Simulation summary

Within PBEsol, monoclinic GaIn3P2As2 (Cm, No. 8) (+4.5% biaxial strain in the (001) plane) is found to have a maximum first-shell P–neighbour separation r_max of 2.621 angstrom and a strain component in the direction normal to (001) of -3.887 %.

Within PBE, orthorhombic NbTaP2 (Imm2, No. 44) (+2.25% uniaxial strain along [010]) is found to have a maximum first-shell P–neighbour separation r_max of 2.557 angstrom and an avg. transverse strain εT of -0.717 %.

orthorhombic In4P3Sb (Amm2, No. 38) was studied in PBE, where its maximum first-shell P–neighbour separation r_max equals 2.661 angstrom.

orthorhombic Al2AsPO8 (P222, No. 16) (-1.6% biaxial strain in the (100) plane) was studied in PBE+D3(BJ), where its maximum first-shell P–neighbour separation r_max equals 1.571 angstrom and its strain component in the direction normal to (100) equals 0.106 %.

Within PBE, orthorhombic Ga4P2AsSb (Pmm2, No. 25) (-2% biaxial strain in the (100) plane) is found to have a maximum first-shell P–neighbour separation r_max of 2.419 angstrom and a strain component in the direction normal to (100) of 1.107 %.

Within PBEsol, Mn2PCl (Cm) (+1.2% biaxial strain in the (001) plane) is found to have a maximum first-shell P–neighbour separation r_max of 2.313 angstrom and a strain component in the direction normal to (001) of -0.150 %.

InAl3P4 (Pm) (at 1 GPa) was studied in PBEsol, where its maximum first-shell P–neighbour separation r_max equals 2.524 angstrom and its volumetric strain equals -1.192 %.

monoclinic cadmium tetraphosphide (CdP4) (P21/c, No. 14) (+0.75% uniaxial strain along [001]) was studied in PBEsol, where its maximum first-shell P–neighbour separation r_max equals 2.273 angstrom and its avg. transverse strain εT equals -0.218 %.